Q: What does r2SCAN+rVV10 give for PdCoO2(0001)/NiTiO3(0001) (remark: this method failed a lab check: work of separation)?
A: The work of separation is 2.86 J/m^2.

Q: What does r2SCAN+rVV10 with HSE06 band edges give for Pm-3m RbMnF3(111) on P63/mmc Al5C3N(0001)?
A: The valence band offset of the film with respect to the substrate is -1.29 eV and the conduction band offset of the film with respect to the substrate is 1.89 eV.

Task: estimate the a dielectric-dependent hybrid with spin–orbit coupling result for the junction between β-Ga1.25Al0.75O3 and β-Al1.5In0.25Ga0.25O3 (substrate: β-Al1.5In0.25Ga0.25O3(001)).
Answer: conduction band offset of the second layer with respect to the first layer 0.221 eV, calculated bandgap of the first layer 5.934 eV and calculated bandgap of the second layer 6.341 eV

Task: estimate the r2SCAN+rVV10 result for SrAg5(0001)/SrNb4O6(001).
Answer: work of separation 1.33 J/m^2, smallest cross-interface atomic separation 2.55 Å and Φ(film) − Φ(substrate) 0.62 eV

Task: estimate the r2SCAN+rVV10 with dielectric-dependent hybrid r2SCAN band edges result for cubic ZnS(110) with a Ga2AsP(100) [zincblende (110)] overlayer (remark: not checked against measurements).
Answer: valence band offset of the film with respect to the substrate 1.68 eV and conduction band offset of the film with respect to the substrate -0.44 eV

Task: estimate the HSE06 result for ZnSnAs2(110) with a cubic CdS(110) overlayer (remark: not checked against measurements).
Answer: valence band offset of the film with respect to the substrate -1.44 eV and conduction band offset of the film with respect to the substrate 0.00 eV

Q: What does dielectric-dependent PBE0 give for 1L-WS2 covered by a-Ti0.8Zn0.2O1.8 (remark: a learned potential made the glass; this method failed its lab check)?
A: The calculated electronic band gap of the insulating layer is 4.666 eV.

Task: estimate the r2SCAN result for Os3Pt on a-HfO2 (remark: a learned potential made the glass; this method failed a lab check: effective work function on HfO₂).
Answer: effective work function (EWF) 4.679 eV

Task: estimate the a dielectric-dependent hybrid with spin–orbit coupling result for the junction between KNbO3 and KTaO3 (substrate: SrSnO3(001)).
Answer: valence band offset of the first layer with respect to the second layer 0.216 eV, calculated bandgap of the first layer 2.796 eV and calculated bandgap of the second layer 3.658 eV

Q: What does dielectric-dependent PBE0 give for 1L-MoS2 covered by a-SnO2 (remark: a learned potential made the glass; this method failed its lab check)?
A: The calculated electronic band gap of the insulating layer is 2.889 eV.

Q: What does r2SCAN+rVV10 give for Ca(111) on B-ended ZrB2(0001) (aluminium diboride structure)?
A: The work of separation is 3.83 J/m^2, the adhesion work (no more than twice the surface energy of the metal) is 1.12 J/m^2, the angle of contact is 0 deg and the vertical distance across the interface is 2.02 Å.

Task: estimate the r2SCAN+rVV10 result for Pa-3 MgTe2(110) on P-4m2 AlInAs2(100) [zincblende (110)].
Answer: work of separation 0.80 J/m^2, smallest cross-interface atomic separation 2.59 Å and interface dipole Δ -0.26 eV

Task: estimate the r2SCAN with hybrid band edges result for GaN covered by a-Hf2La2O7 (remark: a learned potential made the glass; this method failed a lab check: barrier for electrons).
Answer: conduction band offset of the insulator with respect to the semiconductor 1.916 eV

Task: estimate the r2SCAN+rVV10 result for CuAl(11-2)/WS2(0001).
Answer: smallest cross-interface atomic separation 2.30 Å and interface dipole Δ -0.07 eV

Task: estimate the r2SCAN+rVV10 result for LaScO3(100)/bcc W(110) (remark: this method missed its lab check).
Answer: bulk static εzz of the film material (z along the film normal) 28.2 and clamped-ion bulk permittivity of the film material in the film thickness direction 4.65

Q: What does r2SCAN give for amorphous SiO2/largely crystalline HfO2 with an oxide layer of 50% Na and 50% Nb (remark: a learned potential made the glass)?
A: The change in threshold voltage is -1.181 V, the thickness increment Δt is 2.511 Å and the E_form per cation w.r.t. crystalline oxide is -0.787 eV.

Q: What does r2SCAN+rVV10 give for Ru2Si(001)/SrTiN2(001) (remark: this method failed a lab check: work of separation)?
A: The work of separation is 2.04 J/m^2.

Q: What does r2SCAN+rVV10 give for AlAs(100)/Rb2HgO2(001)?
A: The work of separation is 0.97 J/m^2, the smallest cross-interface atomic separation is 1.81 Å and the interface dipole Δ is 5.19 eV.

Task: estimate the r2SCAN+rVV10 result for ScGe(010)/BeTe(110) (remark: this method failed a lab check: work of separation).
Answer: work of separation 0.87 J/m^2

Q: What does r2SCAN+rVV10 give for Fm-3m TiC(100) on I4/mmm Pt2Si(100)?
A: The work of separation is 2.32 J/m^2, the smallest cross-interface atomic separation is 2.12 Å and the Φ(film) − Φ(substrate) is -0.83 eV.

Q: What does r2SCAN+rVV10 with HSE06 band edges give for the TaTe2(20-1)/cubic C(110) interface (remark: this method failed a lab check: a barrier's change between two metals on one substrate)?
A: The φBn is 3.68 eV and the φBp is 1.63 eV.

Task: estimate the r2SCAN+rVV10 with HSE06 band edges result for ZnTe(110) with an InGaAs2(100) [zincblende (110)] overlayer (remark: not checked against measurements).
Answer: valence band offset of the film with respect to the substrate 0.21 eV and conduction band offset of the film with respect to the substrate -1.27 eV

Task: estimate the r2SCAN+rVV10 result for TiN(001) on Nb-ended NbB2(0001) (aluminium diboride structure) (remark: this method failed its lab check).
Answer: work of separation 3.08 J/m^2, adhesion work (no more than twice the surface energy of the metal) 3.08 J/m^2 and angle of contact 43 deg

Q: What does r2SCAN+rVV10 with HSE06 band edges give for the PtAl(100)/cubic GeTe(100) interface (remark: this method failed a lab check: a barrier's change between two metals on one substrate)?
A: The φBn is 0.38 eV and the φBp is -0.10 eV.

Task: estimate the r2SCAN+rVV10 result for P2O5(100)/BeTe(110).
Answer: work of separation 0.22 J/m^2, smallest cross-interface atomic separation 1.70 Å and interface dipole Δ -0.63 eV

Q: What does r2SCAN+rVV10 with HSE06 band edges give for the CuPd(110)/fluorite-structured ThO2(110) interface?
A: The φBn is 3.48 eV.

Q: What does HSE06 give for Ti dopant on the interfacial Mo site of the MoSi2(110)/Si(001) contact (1.12×10¹⁴ cm⁻²) (remark: another sort of site lies lower; an idealized interface; the same calculation in r2SCAN failed its lab check)?
A: The segregation energy E_seg from the MoSi2 interior is -0.49 eV and the change in n-type Schottky barrier height (doped − undoped) is -0.06 eV.

Q: What does r2SCAN give for the interface between La5Si3 and β-Ga2O3(100)?
A: The interface energy is -3.45 J/m^2.

Task: estimate the r2SCAN result for the interface between YGa and 6H-SiC(000-1).
Answer: interface energy 1.52 J/m^2

Task: estimate the r2SCAN+rVV10 with HSE06 band edges result for Lu2SiO5(20-1) with a CsS(101) overlayer.
Answer: valence band offset of the film with respect to the substrate 1.69 eV and conduction band offset of the film with respect to the substrate -2.12 eV

Q: What does r2SCAN give for crystalline Ti3HfN4 on a-HfO2 (remark: a learned potential made the glass)?
A: The separated-electrode WF is 2.569 eV and the unrelaxed work of adhesion is 1.969 J/m^2.

Q: What does r2SCAN+rVV10 give for Im-3m Cr(111) on P6222 NbSi2(0001)?
A: The work of separation is 3.87 J/m^2, the smallest cross-interface atomic separation is 2.34 Å and the Φ(film) − Φ(substrate) is -0.41 eV.